rev-vdW-DF2//r²SCAN+rVV10 gives isopropanol adsorbed on methylated amorphous SiO2 with 2.8 × 10¹⁴ Si-CH3/cm² and 1.4 × 10¹⁴ OH/cm² (SiOCH model) (cell footprint 1.45 nm²) (remark: not checked against measurements; one patch of a glass that a learned potential made; the slab may have a lower form) a molecular adsorption energy (negative if bound) of -0.79 eV.
optB88-vdW//r²SCAN+rVV10 predicts that bis(acetylacetonato)dicarbonylruthenium adsorbed on a full inhibitor layer of (dimethylamino)trimethylsilane (bound by SiMe3(NMe2) → SiC5H14N* + ½ H2; 1.9 per nm²), less one molecule per cell, on bare Ru(0001) surface (cell footprint 1.57 nm²) (remark: not checked against measurements) has a molecular adsorption energy (negative if bound) of -2.31 eV.
r²SCAN+rVV10 gives HfCl4 adsorbed on a full inhibitor layer of CF3COOH (bound by CF3COOH + NH2* → C2O2F3* + NH3; 3.4 per nm²) on amorphous Si3N4, surface groups: 4.3 NH2/nm² + 4.3 NH/nm² (cell footprint 1.16 nm²) (remark: not checked against measurements; one patch of a glass that a learned potential made; the slab has a lower form) a molecular adsorption energy (negative if bound) of -1.09 eV.
r²SCAN+rVV10 gives WCl5 adsorbed on a full inhibitor layer of (dimethylamino)trimethylsilane (bound by SiMe3(NMe2) → SiC5H14N* + ½ H2; 2.0 per nm²), less one molecule per cell, on bare W(110) surface (cell footprint 1.48 nm²) (remark: not checked against measurements) a molecular adsorption energy (negative if bound) of -6.71 eV.
r²SCAN+rVV10 gives WCl5 adsorbed on amorphous Al2O3 with 7.2×10¹⁴ OH/cm² (cell footprint 1.11 nm²) (remark: not checked against measurements; includes a surface proton's move; one patch of a glass that a learned potential made; the adsorbed molecule has a nearly broken bond; the slab has a lower form) a molecular adsorption energy (negative if bound) of -2.25 eV.
r²SCAN+rVV10 predicts that tricarbonyl(trimethylenemethane)ruthenium adsorbed on a full inhibitor layer of 1-octanethiol (bound by OctSH → C8H17S* + ½ H2; 6.1 per nm²) on bare Cu(111) (1.48 nm² cell) (remark: not checked against measurements) has a molecular adsorption energy (negative if bound) of -0.31 eV.
r²SCAN+rVV10 gives bis(ethylbenzene)molybdenum adsorbed on a full inhibitor layer of aniline (bound by aniline → C6H6N* + ½ H2; 4.5 per nm²) on clean (100) surface of TiN (cell footprint 1.78 nm²) (remark: not checked against measurements; a structure isn't fully relaxed) a molecular adsorption energy (negative if bound) of -0.69 eV.
r²SCAN+rVV10 gives bis(2,4-dimethylpentadienyl)ruthenium adsorbed on native oxide of tungsten, modeled as amorphous WO3 with 4.1 OH per nm² (cell footprint 1.46 nm²) (remark: not checked against measurements; one patch of a glass that a learned potential made) a molecular adsorption energy (negative if bound) of -1.21 eV.
r²SCAN+rVV10 predicts that H2 adsorbed on a full inhibitor layer of trimethoxy(propyl)silane (bound by Si(nPr)(OMe)3 + H* → SiC5H13O2* + CH4O; 2.5 per nm²) on amorphous HfO2 with 6.7×10¹⁴ OH/cm² (cell footprint 1.19 nm²) (remark: this method missed its lab check on layers' densities and losses; one patch of a glass that a learned potential made; the reference surface relaxed to a lower form) has a molecular adsorption energy (negative if bound) of -0.05 eV.